MoReS4 [Pmmn], sheet, 2 layers by r2SCAN+D3(BJ) → cleaving energy 0.5 J/m²
Fe5B2Si [#140] by OFR2 → density of states within about 0.4 eV of the Fermi energy 0.726 states/eV per atom, spin polarization near the Fermi level -38.17 %, maximum local spin moment 2.292 Bohr magnetons
Mg2Pd4In3 intermetallic [#164], (11-20)-oriented surface, d_slab = 4.5 Å by HSE → WF 4.1 eV
SrAuZn2Sn [I4mm], Ge substituting for Sn, 20% Ge by DFT-LDA → density of states within about 0.4 eV of the Fermi energy 0.359 states/eV per atom
Rh4PtAl5 intermetallic [#123], (110)-oriented surface, d_slab = 6.2 Å by HSE → WF 4.8 eV
strontium nickel ruthenium germanide (Sr2NiRu3Ge4) [#21] by GGA-PBEsol (remark: doubtful: it relaxed to a cell whose proportions differ from the given one's by over 8%) → mean atomic volume 18 Å³/atom
Nb4AuSiC2 [#187], (11-20)-oriented surface, d_slab = 4.8 Å by r²SCAN → density of states within about 0.2 eV of the Fermi energy 0.395 states/eV per atom
theta-Al2Cu [#140] by MS1 → density of states within about 0.4 eV of the Fermi energy 0.332 states/eV per atom
ordered Rb2S0.5Se0.5 [#123] by r2SCAN+D3(BJ) (remark: doubtful) → hole effective mass (harmonic mean over directions) 2.800 m_e
strontium hafnium cobalt oxide (Sr4HfCoO8) [#65] by HSE → calculated largest energy gap near the Fermi level 2.851 eV, calculated energy separation between the highest filled and lowest empty states 2.851 eV, maximum local spin moment 1.011 Bohr magnetons
CdIn2O4 [I41/amd], W substituting for Cd, 1 in 4 by r2SCAN+D3(BJ)-ATM (remark: doubtful: the moment doesn't fit the electron count, so bands are partly filled on this k-mesh) → total spin magnetic moment of the cell 2.107 Bohr magnetons, maximum local spin moment 1.007 Bohr magnetons
strontium molybdenum nickel phosphide (SrMoNiP2) [#119], neutral Ni_i, 25 atoms/cell by HSE → density of states within about 0.4 eV of the Fermi energy 0.358 states/eV per atom
indium zinc vanadium fluoride (InZnVF6) [#149], (11-20)-oriented surface, d_slab = 10.7 Å by r²SCAN → maximum local spin moment 1.634 Bohr magnetons
YAu3Ga2 intermetallic [#12], (100)-oriented surface, d_slab = 15.2 Å by GGA-PBEsol → γ_surf 1.2 J/m²
Ti4Fe2PdPtSb4 [#82] by B1WC → calculated bandgap 1.6 eV
Ti2Al5 intermetallic [#2], neutral N_i, supercell of 28 atoms, under aluminum-rich conditions by PET-OMat-S (machine-learned potential) → E_f -1.6 eV
LaAu2GaSi [P4/nmm], (100) surface, 6.5 Å film by HSE (remark: doubtful: it includes the strain energy of another functional's geometry) → γ_surf 1.2 J/m²
ZnInNO [#29] by N12-SX → median optical excitation energy 6.984 eV
neptunium iodide (NpI3) [#63], nanosheet, 1-layer slab by rVV10+SOC (remark: doubtful: the cells may be in different spin or electronic states, so their differences needn't come from the stated change) → calculated bandgap 0.4 eV
tantalum vanadium telluride (TaV3Te8) [#166] by rev-vdW-DF2 → density of states within about 0.4 eV of the Fermi energy 0.726 states/eV per atom, spin polarization near the Fermi level 21.48 %, maximum local spin moment 1.083 Bohr magnetons
Mg14NiSn intermetallic [#38] by TM → density of states within about 0.4 eV of the Fermi energy 0.407 states/eV per atom
L21 MnCo2Al, (110)-oriented surface, d_slab = 6.0 Å by PBEsol+SOC → density of states within about 0.2 eV of the Fermi energy 1.009 states/eV per atom, maximum local spin moment 3.083 Bohr magnetons, largest magnitude of the atomic orbital moment μL 0.037 Bohr magnetons
zirconium niobium carbide (Zr5NbC6) [#12], N_C (site 2 of 2), 1 out of 18 by r²SCAN → density of states within about 0.4 eV of the Fermi energy 0.215 states/eV per atom
cesium rubidium iron fluoride (Cs2RbFeF6) [#225], (110)-oriented surface, d_slab = 13.0 Å by r²SCAN → maximum local spin moment 4.173 Bohr magnetons